Computed values

At the r²SCAN+rVV10 level, Na₂PdCl₆ (R3̄) shows an ab-plane hole mass of 7.8 mₑ and an effective mass of holes in the c direction of 4.4 mₑ. At the r2SCAN level, YNi2Ge2 (P4/nmm) shows a worst-axis ρ_0λ of 19.0 ×10⁻¹⁶ Ω m². According to r2SCAN, ZrTi₇Ni₅ (Imm2) has a number of 4d electrons per zirconium atom in filled states of 3.3, a band center ε_4d − E_F of occupied Zr states of -1.65 eV, a number of 3d electrons per titanium atom in filled states of 3.0, a band center ε_3d − E_F of occupied Ti states of -1.58 eV, a number of 3d electrons per nickel atom in filled states of 8.8 and a band center ε_3d − E_F of occupied Ni states of -2.48 eV. At the r2SCAN level, Y₂AuAs (Cmcm) shows an avg. Im ε_inter for λ from 800 to 2500 nm of 13.